We ran transition-state theory on PBE0-D3(BJ) on the gas-phase reaction P(NiPr2)3 → PH(NiPr2)2 + iPrN=CMe2 (remark: not checked against measurements) and found that its common logarithm of the unimolecular rate coefficient in the high-pressure limit (s⁻¹), 200 °C is -20.9, its common logarithm of the unimolecular rate coefficient in the high-pressure limit (s⁻¹), 300 °C is -14.8 and its common logarithm of the unimolecular rate coefficient in the high-pressure limit (s⁻¹), 400 °C is -10.5.

We ran transition-state theory on ωB97M(2)//PBE0-D3(BJ) on the gas-phase reaction AlCl2(NHEt) → AlCl2(NH2) + C2H4 (remark: not checked against measurements) and found that its common logarithm of the unimolecular rate coefficient in the high-pressure limit (s⁻¹), 200 °C is -22.5, its common logarithm of the unimolecular rate coefficient in the high-pressure limit (s⁻¹), 300 °C is -16.2 and its common logarithm of the unimolecular rate coefficient in the high-pressure limit (s⁻¹), 400 °C is -11.7.

We ran transition-state theory on PBE0-D3(BJ) on the gas-phase reaction GaCl2(StBu) → GaCl2(SH) + Me2C=CH2 (remark: not checked against measurements) and found that its common logarithm of the unimolecular rate coefficient in the high-pressure limit (s⁻¹), 200 °C is -6.7, its common logarithm of the unimolecular rate coefficient in the high-pressure limit (s⁻¹), 300 °C is -3.0 and its common logarithm of the unimolecular rate coefficient in the high-pressure limit (s⁻¹), 400 °C is -0.4.

We ran transition-state theory on ωB97M-V//PBE0-D3(BJ) on the gas-phase reaction GeH3(NHtBu) → GeH2 + tBuNH2 (remark: not checked against measurements) and found that its common logarithm of the unimolecular rate coefficient in the high-pressure limit (s⁻¹), 200 °C is -12.0, its common logarithm of the unimolecular rate coefficient in the high-pressure limit (s⁻¹), 300 °C is -7.5 and its common logarithm of the unimolecular rate coefficient in the high-pressure limit (s⁻¹), 400 °C is -4.4.

We ran transition-state theory on PBE0-D3(BJ) on the gas-phase reaction Hf(nPr)(NMe2)3 → HfH(NMe2)3 + propene (remark: not checked against measurements) and found that its common logarithm of the unimolecular rate coefficient in the high-pressure limit (s⁻¹), 200 °C is -2.4, its common logarithm of the unimolecular rate coefficient in the high-pressure limit (s⁻¹), 300 °C is 0.3 and its common logarithm of the unimolecular rate coefficient in the high-pressure limit (s⁻¹), 400 °C is 2.2.

When the gas-phase reaction Sn(OtBu)2 → Sn(OH)(OtBu) + Me2C=CH2 is calculated with transition-state theory on ωB97M-V//PBE0-D3(BJ) (remark: not checked against measurements), the common logarithm of the unimolecular rate coefficient in the high-pressure limit (s⁻¹), 200 °C is -13.4, the common logarithm of the unimolecular rate coefficient in the high-pressure limit (s⁻¹), 300 °C is -8.7 and the common logarithm of the unimolecular rate coefficient in the high-pressure limit (s⁻¹), 400 °C is -5.3.

We ran transition-state theory on CCSD(T)//PBE0-D3(BJ) on the gas-phase reaction TeH(OtBu) → Te + tBuOH (remark: not checked against measurements; the products need a change of spin) and found that its common logarithm of the unimolecular rate coefficient in the high-pressure limit (s⁻¹), 200 °C is -4.2, its common logarithm of the unimolecular rate coefficient in the high-pressure limit (s⁻¹), 300 °C is -1.2 and its common logarithm of the unimolecular rate coefficient in the high-pressure limit (s⁻¹), 400 °C is 1.0.

We ran transition-state theory on PBE0-D3(BJ) on the gas-phase reaction SnH3Cl → SnH2 + HCl (remark: not checked against measurements) and found that its common logarithm of the unimolecular rate coefficient in the high-pressure limit (s⁻¹), 200 °C is -7.0, its common logarithm of the unimolecular rate coefficient in the high-pressure limit (s⁻¹), 300 °C is -3.3 and its common logarithm of the unimolecular rate coefficient in the high-pressure limit (s⁻¹), 400 °C is -0.7.